1. reaction cyclo[C(CH3)(Si)CHCHCHCH]* → (MeCp)* + Si* on Si-terminated HfSi(210) (axes b < c < a): optB88-vdW//rev-vdW-DF2 (remark: the same calculation in rev-vdW-DF2 missed its lab check; the barrier may be too low, as DFT didn't follow the whole path) activation barrier from the adsorbed reactant 0.27 eV
2. the reaction RhO(hfac)* → Rh(hfac)* + O* on Rh(100), hfac: hexafluoroacetylacetonate: optB88-vdW//rev-vdW-DF2 (remark: the same calculation in rev-vdW-DF2 missed its lab check) activation barrier from the adsorbed reactant 0.50 eV
3. the reaction AlH2* → AlH* + H* on Al/Cu-terminated η2-CuAl(001) (axes b < c < a): optB88-vdW//rev-vdW-DF2 (remark: the same calculation in rev-vdW-DF2 missed its lab check) activation barrier from the adsorbed reactant 0.56 eV
4. reaction CH3OH* → CH3* + OH* on Ru(0001) precovered with 3.1 Me-amd per nm², 1.59 nm² cell, Me-amd: N,N'-dimethylacetamidinate: r2SCAN+rVV10//rev-vdW-DF2 (remark: the same calculation in rev-vdW-DF2 missed its lab check on clean surfaces' barriers; the barrier may be too low, as DFT didn't follow the whole path) activation barrier from the adsorbed reactant 1.43 eV, reverse activation barrier from the separately adsorbed products 2.49 eV, energy of the transition state relative to the gas-phase reactant 1.08 eV
5. CH3CH2I* dissociation to CH3CHI* and H* on the Ir(111) surface at a Cp precoverage of 1.9 nm⁻², simulation cell of 1.61 nm² in the surface plane: RPBE//rev-vdW-DF2 (remark: the layer has a lower arrangement that the search missed; further bonds break past the saddle; the reactant is unbound in this method, so this means little) activation barrier from the adsorbed reactant 1.35 eV
6. the reaction Si2H6* → 2 SiH3* on Mo(321) precovered with 3.6 N(CH3)2 per nm², 1.11 nm² cell: rev-vdW-DF2 (remark: this method missed its lab check on clean surfaces' barriers; an adsorbed state may be short-lived; only a state on top of the layer, and a chemisorbed one may have been missed; it may split as it lands; the layer rearranges into a higher form than its reference, and a lower one may exist; getting through the layer probably has a higher barrier; only an estimate, as no saddle converged; the top lies below the separated reactants or products) activation barrier from the adsorbed reactant -0.03 eV
7. bond cleavage in SiI3N(CH3)2* yielding N(CH3)2* and SiI3* on a hexagonal MoSi2(10-11) surface terminated by Si atoms: r2SCAN+rVV10//rev-vdW-DF2 (remark: the same calculation in rev-vdW-DF2 missed its lab check) activation barrier from the adsorbed reactant 1.40 eV, energy of the transition state relative to the gas-phase reactant 0.54 eV
8. the reaction CHCCCH* → CHCCC* + H* on Al/Ru-terminated RuAl(110): r2SCAN+rVV10//rev-vdW-DF2 (remark: the same calculation in rev-vdW-DF2 missed its lab check; the slab's lower magnetic state isn't used) activation barrier from the adsorbed reactant 0.85 eV, energy of the transition state relative to the gas-phase reactant -3.74 eV